Computed values

tetragonal BaBi$_2$Sb in P4$_2$/mmc, #131 | DFT (r2SCAN) | width of the hyperbolic range of photon energy: 0.00 eV | chroma C*: 2 | lightness L*: 79 | redness a*: 0.00 | yellowness b*: 2 | least plasma energy over polarisations: 2.80 eV